MgZr<sub>3</sub>N<sub>4</sub> in I4/mmm, dilute Sr impurity by DFT-r2SCAN => heat of solution of Sr on Mg's site 0.23 eV, heat of solution of Sr on Mg's site at saturation 1.60 eV, change of volume by one atom of Sr on Mg's site 10.8 Å³